When HfTiN2 (space group I41/amd) is calculated with PBEsol, the density is 10.10 g/cm³, the energy above competing phases is 40 meV/atom and the states at Fermi level is 0.38 per eV per atom.